{"formula": "ZrZn3", "sg": "P63/mmc", "case": "temperature: 1000", "xc": "PET-MAD, by heating in classical dynamics", "temperature of its mean structure's first change of symmetry in dynamics under a universal potential [K]": 406}
{"formula": "Ga3RhO6", "sg": "#11", "case": "(100) slab", "xc": "the study of adsorption in HSE06+D4 (starting from r2SCAN's structures)", "adsorption energy of H2O by HSE06+D4 [eV]": -1.29, "adsorption energy of NH3 by HSE06+D4 [eV]": -1.95, "adsorption energy of H2O less that of NH3 by HSE06+D4 [eV]": 0.66}
{"formula": "Be2Sn3Se3S3Cl4", "sg": "#2", "xc": "DFT (r2SCAN)", "volume [Å³/atom]": 30.2}
{"formula": "YCu2Al3", "sg": "#191", "xc": "DFT (r2SCAN)", "density [g/cm³]": 5.00, "energy above competing phases [meV/atom]": -7, "cohesive energy [eV/atom]": 4.26, "states at Fermi level [per eV per atom]": 0.25}